BaIn2ZrCl8 (space group P2/m) was studied in r2SCAN + SOC, where its valence spin splitting equals 0.00 meV, its valence spin splitting coefficient α equals 0.00 eV Å, its conduction spin splitting equals 0.00 meV and its conduction spin splitting coefficient α equals 0.00 eV Å.

Ag₂Mo₂O₇ (space group C2/m) was studied in r2SCAN + SOC, where its valence spin splitting equals 0.00 meV, its valence spin splitting coefficient α equals 0.00 eV Å, its conduction spin splitting equals 0.00 meV and its conduction spin splitting coefficient α equals 0.00 eV Å.

Within r2SCAN + SOC, Sr₂YTaO₆ (space group Fm3̄m) is found to have a valence spin splitting of 0.00 meV, a valence spin splitting coefficient α of 0.00 eV Å, a conduction split off energy of 0.26 eV, a conduction spin splitting of 0.00 meV and a conduction spin splitting coefficient α of 0.00 eV Å.

SrZr(PO₄)₂ (space group C2/m) was studied in r2SCAN + SOC, where its valence spin splitting equals 0.00 meV, its valence spin splitting coefficient α equals 0.00 eV Å, its conduction spin splitting equals 0.00 meV and its conduction spin splitting coefficient α equals 0.00 eV Å.

NaLi₆TaO₆ (space group R3̄m) was studied in r2SCAN + SOC, where its valence spin splitting equals 0.00 meV, its valence spin splitting coefficient α equals 0.00 eV Å, its conduction spin splitting equals 0.00 meV and its conduction spin splitting coefficient α equals 0.00 eV Å.

Within r2SCAN + SOC, C₁₀H₁₂N₄OS (space group P1̄) is found to have a valence spin splitting of 0.00 meV, a valence spin splitting coefficient α of 0.00 eV Å, a conduction spin splitting of 0.00 meV and a conduction spin splitting coefficient α of 0.00 eV Å.

LiSrGaN₂ (space group C2/m) was studied in r2SCAN + SOC, where its valence spin splitting equals 0.00 meV, its valence spin splitting coefficient α equals 0.00 eV Å, its conduction spin splitting equals 0.00 meV and its conduction spin splitting coefficient α equals 0.00 eV Å.

TlGeCl₃ (space group P2₁/m) was studied in r2SCAN + SOC, where its valence spin splitting equals 0.00 meV, its valence spin splitting coefficient α equals 0.00 eV Å, its conduction spin splitting equals 0.00 meV and its conduction spin splitting coefficient α equals 0.00 eV Å.

FrScO₂ (space group Pna2₁) was studied in r2SCAN + SOC, where its valence spin splitting equals 0.00 meV and its conduction spin splitting equals 0.00 meV.

Within r2SCAN + SOC, K2ZnS2 (space group Ibam) is found to have a valence spin splitting of 0.00 meV, a valence spin splitting coefficient α of 0.00 eV Å, a conduction spin splitting of 0.00 meV and a conduction spin splitting coefficient α of 0.00 eV Å.

PoCl (space group C2/m) was studied in r2SCAN + SOC, where its valence spin splitting equals 0.00 meV, its valence spin splitting coefficient α equals 0.00 eV Å, its conduction spin splitting equals 0.00 meV and its conduction spin splitting coefficient α equals 0.00 eV Å.

Within r2SCAN + SOC, C₈H₁₂CdCl₂N₆O₆ (space group P1̄) is found to have a valence spin splitting of 0.00 meV, a valence spin splitting coefficient α of 0.00 eV Å, a conduction spin splitting of 0.00 meV and a conduction spin splitting coefficient α of 0.00 eV Å.

CaY₄Si₃O₁₃ (space group P6₃) was studied in r2SCAN + SOC, where its valence spin splitting equals 0.00 meV and its conduction spin splitting equals 0.00 meV.

Within r2SCAN + SOC, C₄H₆N₆O₃ (space group C2/c) is found to have a valence spin splitting of 0.00 meV, a valence spin splitting coefficient α of 0.00 eV Å, a conduction spin splitting of 0.00 meV and a conduction spin splitting coefficient α of 0.00 eV Å.

K₃H₂Br₃ (space group C2/m) was studied in r2SCAN + SOC, where its valence spin splitting equals 0.00 meV, its valence spin splitting coefficient α equals 0.00 eV Å, its conduction spin splitting equals 0.00 meV and its conduction spin splitting coefficient α equals 0.00 eV Å.

Within r2SCAN + SOC, RbSr4(BO3)3 (space group Ama2) is found to have a valence spin splitting of 0.00 meV and a conduction spin splitting of 0.00 meV.

Within r2SCAN + SOC, kyawthuite (BiSbO₄) is found to have a valence spin splitting of 0.00 meV, a valence spin splitting coefficient α of 0.00 eV Å, a conduction spin splitting of 0.00 meV and a conduction spin splitting coefficient α of 0.00 eV Å.

Within r2SCAN + SOC, KV₂SbO₈ (space group Pnma) is found to have a valence spin splitting of 0.00 meV, a valence spin splitting coefficient α of 0.00 eV Å, a conduction spin splitting of 0.00 meV and a conduction spin splitting coefficient α of 0.00 eV Å.

Ga₅P₃Se₂S (space group Pmm2) was studied in r2SCAN + SOC, where its valence spin splitting equals 0.00 meV, its valence spin splitting coefficient α equals 0.14 eV Å, its conduction spin splitting equals 0.00 meV and its conduction spin splitting coefficient α equals 0.14 eV Å.

Na₃B₃O₅(OH)₂ (space group Pnma) was studied in r2SCAN + SOC, where its valence spin splitting equals 0.00 meV, its valence spin splitting coefficient α equals 0.00 eV Å, its conduction spin splitting equals 0.00 meV and its conduction spin splitting coefficient α equals 0.00 eV Å.

Sc2O2BrCl (space group Pmm2) was studied in r2SCAN + SOC, where its valence spin splitting equals 0.00 meV and its conduction spin splitting equals 0.00 meV.

Within r2SCAN + SOC, TcAlSi (space group P4/nmm) is found to have a valence spin splitting of 0.00 meV, a valence spin splitting coefficient α of 0.00 eV Å, a conduction spin splitting of 0.00 meV and a conduction spin splitting coefficient α of 0.00 eV Å.

Within r2SCAN + SOC, Au4ICl3 (space group Cmm2) is found to have a valence spin splitting of 12 meV, a valence spin splitting coefficient α of 0.28 eV Å, a conduction spin splitting of 8 meV and a conduction spin splitting coefficient α of 0.18 eV Å.

Within r2SCAN + SOC, ZnGa₂Br₈ (space group C2/m) is found to have a valence spin splitting of 0.00 meV, a valence spin splitting coefficient α of 0.00 eV Å, a conduction spin splitting of 0.00 meV and a conduction spin splitting coefficient α of 0.00 eV Å.

Within r2SCAN + SOC, SrAu₂GeS₄ (space group I222) is found to have a valence spin splitting of 21 meV, a valence spin splitting coefficient α of 0.22 eV Å, a conduction spin splitting of 8 meV and a conduction spin splitting coefficient α of 0.28 eV Å.

C₆H₁₄N₄O₈S₂ (space group Cc) was studied in r2SCAN + SOC, where its valence spin splitting equals 0.00 meV and its conduction spin splitting equals 0.00 meV.

Within r2SCAN + SOC, RuSe₂Br₆ (space group C2/m) is found to have a valence spin splitting of 0.00 meV, a valence spin splitting coefficient α of 0.00 eV Å, a conduction spin splitting of 0.00 meV and a conduction spin splitting coefficient α of 0.00 eV Å.

Within r2SCAN + SOC, C₅H₁₂CdCl₃N (space group Cc) is found to have a valence spin splitting of 1 meV and a conduction spin splitting of 0.00 meV.

C₁₃H₁₉AlCl₂N₂ (space group C2/c) was studied in r2SCAN + SOC, where its valence spin splitting equals 0.00 meV, its valence spin splitting coefficient α equals 0.00 eV Å, its conduction spin splitting equals 0.00 meV and its conduction spin splitting coefficient α equals 0.00 eV Å.

CsCrO3Cl (space group Pnma) was studied in r2SCAN + SOC, where its valence spin splitting equals 0.00 meV, its valence spin splitting coefficient α equals 0.00 eV Å, its conduction spin splitting equals 0.00 meV and its conduction spin splitting coefficient α equals 0.00 eV Å.

Within r2SCAN + SOC, Bi₂Te₃ (space group Fmm2) is found to have a valence spin splitting of 15 meV, a conduction spin splitting of 7 meV and a conduction spin splitting coefficient α of 0.07 eV Å.

Within r2SCAN + SOC, LaYO3 (space group P21/m) is found to have a valence spin splitting of 0.00 meV, a valence spin splitting coefficient α of 0.00 eV Å, a conduction spin splitting of 0.00 meV and a conduction spin splitting coefficient α of 0.00 eV Å.